Computed values

When the complex formed by H in an interstitial position and H in an interstitial position (H_{i}–H_{i}) in h-BN (space group P6_3/mmc) (at the measured lattice, charge -1, spin 1/2, about C2h symmetry, nucleus: H with 1 H at 0.97 Å and 1 B at 1.41 Å, part of the defect and with the most spin, mean of 2 alike) is calculated with PBEsol on HSE06 geometries (remark: this charge is never the stable one), the isotropic ¹H HFCC a_iso is 266 MHz, the ¹H anisotropic hyperfine constant b (A∥ = a + 2b) is 17.7 MHz and the spin-up minus spin-down electron count in the atom's Voronoi cell is 0.186 electrons.

We ran PBEsol on HSE06 geometries on interstitial H next to interstitial H in wurtzite AlN (space group P63mc) (charge -1, spin 1/2, about C3v symmetry, nucleus: H with 3 Al at 2.00 to 2.01 Å, 3 N at 2.14 Å and 1 H at 2.22 Å, part of the defect and with the most spin) (remark: this charge is never the stable one) and found that its isotropic ¹H HFCC a_iso is 907 MHz, its ¹H anisotropic hyperfine constant b (A∥ = a + 2b) is 1.44 MHz and its spin-up minus spin-down electron count in the atom's Voronoi cell is 0.443 electrons.

We ran DD-PBE0 on HSE06 geometries on a vacancy of Si next to interstitial H in 4H-SiC (space group P63mc) (4H polytype, charge -2, spin 1/2, on the quasi-cubic site of Si, about C1 symmetry, nucleus: H with 1 C at 1.10 Å, part of the defect, 2.56 Å from the atom with the most spin) and found that its isotropic ¹H HFCC a_iso is 1.75 MHz, its ¹H anisotropic hyperfine constant b (A∥ = a + 2b) is 3.93 MHz and its spin-up minus spin-down electron count in the atom's Voronoi cell is 0.019 electrons.

We ran HSE06 on the complex formed by a N-for-O substitution and H in an interstitial position (N_{O}–H_{i}) in α-Al2O3 (charge -1, spin 1/2, about C1 symmetry, nucleus: H with 2 Al at 1.93 to 1.96 Å and 6 O at 2.02 to 2.04 Å, part of the defect and with the most spin) (remark: this charge is never the stable one) and found that its isotropic ¹H HFCC a_iso is 1418 MHz, its ¹H anisotropic hyperfine constant b (A∥ = a + 2b) is 8.22 MHz, its spin-up minus spin-down electron count in the atom's Voronoi cell is 0.662 electrons, its PAW-sphere s spin population of the atom is 0.368 electrons and its integrated p spin density inside the atomic PAW sphere is 0.001 electrons.

When the complex formed by a N-for-O substitution and H in an interstitial position (N_{O}–H_{i}) in anatase TiO2 (charge +1, spin 1/2, about Cs symmetry, nucleus: H with 1 N at 1.03 Å, part of the defect, 1.03 Å from the atom with the most spin) is calculated with r2SCAN on HSE06 geometries (remark: this charge is never the stable one), the isotropic ¹H HFCC a_iso is -53.6 MHz, the ¹H anisotropic hyperfine constant b (A∥ = a + 2b) is 26.0 MHz and the spin-up minus spin-down electron count in the atom's Voronoi cell is 0.048 electrons.

When the complex formed by the vacancy and H in an interstitial position (V_{C}–H_{i}) in C (space group Fd-3m) (charge 0, spin 3/2, about C3v symmetry, nucleus: H with 1 C at 1.12 Å, part of the defect, 1.95 Å from the atom with the most spin) is calculated with HSE06 (remark: a state with opposed spins is lower; not HSE06's ground state), the isotropic ¹H HFCC a_iso is 0.81 MHz, the ¹H anisotropic hyperfine constant b (A∥ = a + 2b) is 7.12 MHz, the spin-up minus spin-down electron count in the atom's Voronoi cell is 0.190 electrons, the PAW-sphere s spin population of the atom is 0.001 electrons and the integrated p spin density inside the atomic PAW sphere is 0.020 electrons.

When the complex formed by F in an interstitial position and H in an interstitial position (F_{i}–H_{i}) in InGaZnO4 (space group P2/m) (Ga and Zn ordered in rows, charge +1, spin 1/2, about C1 symmetry, nucleus: H with 1 O at 0.97 Å, part of the defect, 5.74 Å from the atom with the most spin) is calculated with PBEsol on HSE06 geometries (remark: a lower, rearranged state exists), the isotropic ¹H HFCC a_iso is -0.24 MHz, the ¹H anisotropic hyperfine constant b (A∥ = a + 2b) is 0.82 MHz and the spin-up minus spin-down electron count in the atom's Voronoi cell is 0.000 electrons.

We ran DD-PBE0 on HSE06 geometries on the complex formed by a Mg monovacancy and H in an interstitial position (V_{Mg}–H_{i}) in MgO (space group Fm-3m) (charge 0, spin 1/2, about C4v symmetry, nucleus: H with 1 O at 0.98 Å, part of the defect, 3.13 Å from the atom with the most spin) (remark: HSE06, which gave the structure, may spread the hole too far) and found that its isotropic ¹H HFCC a_iso is 0.11 MHz, its ¹H anisotropic hyperfine constant b (A∥ = a + 2b) is 2.30 MHz and its spin-up minus spin-down electron count in the atom's Voronoi cell is -0.002 electrons.

When the complex formed by a substitutional Ag impurity and H in an interstitial position (Ag_{Si}–H_{i}) in Si-I (charge -1, spin 1/2, about Cs symmetry, nucleus: H with 1 Si at 1.55 Å and 1 Ag at 1.76 Å, part of the defect, 2.92 Å from the atom with the most spin) is calculated with HSE06 (remark: not fully relaxed), the isotropic ¹H HFCC a_iso is -0.98 MHz, the ¹H anisotropic hyperfine constant b (A∥ = a + 2b) is -1.54 MHz and the spin-up minus spin-down electron count in the atom's Voronoi cell is 0.024 electrons.

When the complex formed by a N monovacancy and H in an interstitial position (V_{N}–H_{i}) in beta-Si3N4 (charge -1, spin 1/2, on the N site with 3 Si at a mean 1.74 Å, about C1 symmetry, nucleus: H with 2 Si at 1.58 to 1.71 Å, part of the defect, 1.58 Å from the atom with the most spin) is calculated with HSE06 (remark: this charge is never the stable one), the isotropic ¹H HFCC a_iso is 21.4 MHz, the ¹H anisotropic hyperfine constant b (A∥ = a + 2b) is -7.05 MHz, the spin-up minus spin-down electron count in the atom's Voronoi cell is 0.085 electrons, the PAW-sphere s spin population of the atom is 0.006 electrons and the integrated p spin density inside the atomic PAW sphere is 0.004 electrons.

When Sn on Si's site next to interstitial H in α-quartz SiO2 (space group P3221) (charge 0, spin 1/2, about C1 symmetry, nucleus: H with 1 O at 0.97 Å, part of the defect, 2.72 Å from the atom with the most spin) is calculated with r2SCAN on HSE06 geometries, the isotropic ¹H HFCC a_iso is 0.38 MHz, the ¹H anisotropic hyperfine constant b (A∥ = a + 2b) is 1.60 MHz and the spin-up minus spin-down electron count in the atom's Voronoi cell is 0.001 electrons.

We ran DD-PBE0 on HSE06 geometries on the complex formed by a P-for-Si substitution and H in an interstitial position (P_{Si}–H_{i}) in sinoite (Si2N2O) (charge -1, spin 1/2, about C1 symmetry, nucleus: H with 1 N at 1.03 Å, part of the defect, 2.75 Å from the atom with the most spin) (remark: this charge is never the stable one) and found that its isotropic ¹H HFCC a_iso is -0.20 MHz, its ¹H anisotropic hyperfine constant b (A∥ = a + 2b) is 2.45 MHz and its spin-up minus spin-down electron count in the atom's Voronoi cell is 0.002 electrons.

When the complex formed by a Sn-for-Hf substitution and H in an interstitial position (Sn_{Hf}–H_{i}) in baddeleyite-type HfO2 (charge 0, spin 1/2, about C1 symmetry, nucleus: H with 1 O at 0.97 Å and 1 Hf at 2.38 Å, part of the defect, 2.67 Å from the atom with the most spin) is calculated with DD-PBE0 on HSE06 geometries (remark: this charge is never the stable one), the isotropic ¹H HFCC a_iso is -3.28 MHz, the ¹H anisotropic hyperfine constant b (A∥ = a + 2b) is 3.63 MHz and the spin-up minus spin-down electron count in the atom's Voronoi cell is 0.004 electrons.

We ran DD-PBE0 on HSE06 geometries on H in an interstitial position (H_{i}) in ZB GaAs (charge 0, spin 1/2, about C3v symmetry, nucleus: H with 1 Ga at 1.68 Å and 1 As at 1.71 Å, part of the defect, 1.71 Å from the atom with the most spin) (remark: this charge is never the stable one) and found that its isotropic ¹H HFCC a_iso is 18.9 MHz, its ¹H anisotropic hyperfine constant b (A∥ = a + 2b) is 14.9 MHz and its spin-up minus spin-down electron count in the atom's Voronoi cell is 0.134 electrons.

When N on O's site next to interstitial H in monoclinic ZrO2 (space group P21/c) (charge -1, spin 1/2, on the O site with 3 Zr at a mean 2.09 Å, about C1 symmetry, nucleus: H with 1 N at 1.03 Å and 2 Zr at 2.41 to 2.49 Å, part of the defect, 2.41 Å from the atom with the most spin) is calculated with PBEsol on HSE06 geometries (remark: this charge is never the stable one), the isotropic ¹H HFCC a_iso is 4.83 MHz, the ¹H anisotropic hyperfine constant b (A∥ = a + 2b) is 1.59 MHz and the spin-up minus spin-down electron count in the atom's Voronoi cell is 0.011 electrons.

When C on O's site next to interstitial H in HfZrO4 (space group Pc) (polar orthorhombic phase, Hf and Zr in alternate (001) planes, charge 0, spin 1/2, on the O site with 2 Hf and 1 Zr at a mean 2.11 Å, about C1 symmetry, nucleus: H with 1 C at 1.10 Å, 1 Zr at 2.43 Å and 2 Hf at 2.48 to 2.54 Å, part of the defect, 1.1 Å from the atom with the most spin) is calculated with HSE06 (remark: this charge is never the stable one), the isotropic ¹H HFCC a_iso is -19.9 MHz, the ¹H anisotropic hyperfine constant b (A∥ = a + 2b) is -15.8 MHz, the spin-up minus spin-down electron count in the atom's Voronoi cell is 0.059 electrons, the PAW-sphere s spin population of the atom is -0.005 electrons and the integrated p spin density inside the atomic PAW sphere is 0.005 electrons.

When the complex formed by a Fe-for-Ga substitution and H in an interstitial position (Fe_{Ga}–H_{i}) in wurtzite GaN (space group P6_3mc) (charge +1, spin 5/2, about C3v symmetry, nucleus: H with 1 N at 1.01 Å and 1 Fe at 2.04 Å, part of the defect, 2.04 Å from the atom with the most spin) is calculated with HSE06, the isotropic ¹H HFCC a_iso is -2.18 MHz, the ¹H anisotropic hyperfine constant b (A∥ = a + 2b) is 8.77 MHz, the spin-up minus spin-down electron count in the atom's Voronoi cell is 0.032 electrons, the PAW-sphere s spin population of the atom is -0.003 electrons and the integrated p spin density inside the atomic PAW sphere is 0.004 electrons.

We ran DD-PBE0 on HSE06 geometries on the complex formed by a P-for-Si substitution and H in an interstitial position (P_{Si}–H_{i}) in zinc blende SiGe (an ordered alloy, charge +1, spin 1/2, about C3v symmetry, nucleus: H with 1 P at 1.50 Å and 1 Ge at 1.85 Å, part of the defect, 1.85 Å from the atom with the most spin) (remark: this charge is never the stable one; rough, as it's sensitive to the k-mesh) and found that its isotropic ¹H HFCC a_iso is -30.5 MHz and its ¹H anisotropic hyperfine constant b (A∥ = a + 2b) is 17.0 MHz.

We ran HSE06 on the complex formed by a N-for-O substitution and H in an interstitial position (N_{O}–H_{i}) in cubic In2O3 (charge +1, spin 1/2, about C1 symmetry, nucleus: H with 1 O at 0.98 Å, part of the defect, 3.83 Å from the atom with the most spin) (remark: this charge is never the stable one) and found that its isotropic ¹H HFCC a_iso is -0.52 MHz, its ¹H anisotropic hyperfine constant b (A∥ = a + 2b) is 1.11 MHz and its spin-up minus spin-down electron count in the atom's Voronoi cell is 0.000 electrons.

We ran PBEsol on HSE06 geometries on the complex formed by a N-for-O substitution and H in an interstitial position (N_{O}–H_{i}) in wurtzite ZnO (space group P6_3mc) (charge +1, spin 1/2, about Cs symmetry, nucleus: H with 1 N at 1.03 Å, part of the defect, 1.03 Å from the atom with the most spin) and found that its isotropic ¹H HFCC a_iso is -23.8 MHz, its ¹H anisotropic hyperfine constant b (A∥ = a + 2b) is 15.1 MHz and its spin-up minus spin-down electron count in the atom's Voronoi cell is 0.031 electrons.

We ran PBEsol on HSE06 geometries on the complex formed by a Fe-for-Ga substitution and H in an interstitial position (Fe_{Ga}–H_{i}) in monoclinic Ga2O3 (charge +1, spin 5/2, on the Ga site with 6 O at a mean 2.00 Å, about Cs symmetry, nucleus: H with 1 O at 1.05 Å, part of the defect, 2.49 Å from the atom with the most spin) and found that its isotropic ¹H HFCC a_iso is -0.12 MHz, its ¹H anisotropic hyperfine constant b (A∥ = a + 2b) is 4.34 MHz and its spin-up minus spin-down electron count in the atom's Voronoi cell is 0.004 electrons.